Simulation summary

Q: What does r2SCAN give for Cs2NiCl5 in I4mm?
A: The volume per atom is 33.2 Å³ per atom.

Q: What does PBEsol give for the point defect Ga_Si (site 1 of 4) in PbSi2C3 in P3m1 (1 in every 12 substituted)?
A: The computed widest band gap in the vicinity of the Fermi level is 0.236 eV and the computed highest occupied to lowest unoccupied eigenvalue gap is 0.000 eV.

Task: estimate the HSE06 result for a sheet of PtSn2V2Se10 in Cm (1 layer) (remark: not the ground state; doubtful: this k-mesh is coarse for a metal).
Answer: work function 6.02 eV

Q: What does HISS+SOC give for the (010) surface of Sr2PdO4 in Pbam (9.8 Å film)?
A: The computed VBM–CBM gap is 3.03 eV.

Task: estimate the r²SCAN+rVV10+SOC result for the point defect Au_Zn in ScZr2Rh4Zn in R-3m (1 in every 4 substituted) (remark: doubtful: it includes the strain energy of another functional's geometry).
Answer: energy of substitution 0.11 eV

Task: estimate the r2SCAN result for the (110) surface of TiRu2Si in Fm-3m (10.5 Å film).
Answer: surface energy γ 2.71 J m-2

Task: estimate the MACE-MPA-0 (machine-learned potential) result for Ge3SiC in Cm.
Answer: volume per atom 17.4 Å³ per atom

Q: What does HSE06 give for the (101) Ta4CoSi surface in P4/mcc (slab thickness = 3.9 Å)?
A: The electronic density of states near the Fermi level (within about 0.2 eV) is 0.674 states/eV per atom.

Q: What does HSE06 give for Zn2HgBiI3 in Pm (remark: doubtful: it includes the strain energy of another functional's geometry)?
A: The energy relative to the composition-weighted average of Hg3BiI3 and Zn3BiI3 in their Pm forms is -12.33 meV/atom.

Q: What does LDA give for the point defect Sb_Pb (8-fold site) in orthorhombic PZO (1 in every 8 substituted) (remark: doubtful: it includes the strain energy of another functional's geometry)?
A: The energy of substitution is 1.91 eV.

Q: What does HSE06 give for the (010) surface of LiFeAl2O6 in C2/m (8.4 Å film) (remark: not the ground state)?
A: The surface energy γ is 1.40 J m-2.

Q: What does r2SCAN give for InGaSb2 in Pmn21?
A: The cell parameter a is 4.483 Å, the b is 18.01 Å and the length of lattice vector c is 6.318 Å.